LDA on r2SCAN+rVV10 geometries gives a freestanding HfO2 membrane with (010) faces and 8 cation layers, derived from the centrosymmetric Pbcn polymorph (indexed on a 4.9 × 5.7 × 5.2 Å cell, bare) (remark: not checked against measurements) a surface formation energy (mean of both faces) of 1.62 J m⁻², a ΔE_tot w.r.t. the bulk P21/c phase of 507.8 meV per cation, an E(parent bulk) − E(monoclinic P21/c bulk) of 184.9 meV per cation and a magnitude of the vacuum potential step across the slab of 0.00 eV.

LDA on r2SCAN+rVV10 geometries predicts that an M-phase (P21/c) Hf0.5Zr0.5O2 (100) film with 6 layers of metal ions and vacuum on both sides (Hf and Zr in alternate planes, at +3% biaxial strain, bare) (remark: not checked against measurements) has a surface formation energy (mean of both faces, relative to the equally strained crystal) of 1.79 J m⁻², an E_rel (ref. bulk m-phase, P21/c, at zero strain) of 654.2 meV per cation, a relative energy of the identically strained bulk counterpart (unstrained monoclinic P21/c bulk taken as zero) of 111.8 meV per cation and a magnitude of the vacuum potential step across the slab of 0.00 eV.

LDA on r2SCAN+rVV10 geometries predicts that an M-phase (P21/c) ZrO2 (111) film with 5 layers of metal ions and vacuum on both sides (1×2 cell, bare) (remark: not checked against measurements) has a surface formation energy (mean of both faces) of 1.52 J m⁻², a ΔE_tot w.r.t. the bulk P21/c phase of 468.3 meV per cation and a magnitude of the vacuum potential step across the slab of 0.00 eV.